First-principles data

c-HfO2 (111) slab in vacuum (Fm-3m, 5 cation layers), bare, held to its symmetry
functional: r²SCAN+rVV10
remark: not checked against measurements; keeps its phase only while its symmetry is held; the k-mesh can miss a band edge
two-surface average ionization energy (IE): 7.23 eV
average electron affinity (EA) of the top and bottom surfaces: 2.74 eV
theoretical bandgap (counting any surface states): 4.5 eV

Pca2_1 Hf0.5Zr0.5O2 (110) slab in vacuum (8 cation layers), polar axis c, Hf and Zr in alternate planes, with 2 × (O replaced by 2 F) on each face per 37 Å² cell
functional: r²SCAN+rVV10
remark: the same calculation in HSE06 missed its lab check; the k-mesh can miss a band edge
ionisation energy I from bulk E_v (mean of top and bottom faces): 9.65 eV

a free-standing (112) film of 8 cation layers cut from tetragonal (P42/nmc) ZrO2, indexed on a 3.6 × 3.6 × 5.2 Å cell, with 3 H2O taken up on each face per 37 Å² cell
functional: r²SCAN+rVV10
remark: not checked against measurements; it may have no barrier to the lower form; some molecules are loosely bound and turn easily; sensitive to the arrangement of H; only metastable; the k-mesh can miss a band edge
two-surface average ionization energy (IE): 7.28 eV
average electron affinity (EA) of the top and bottom surfaces: 2.48 eV
theoretical bandgap (counting any surface states): 4.8 eV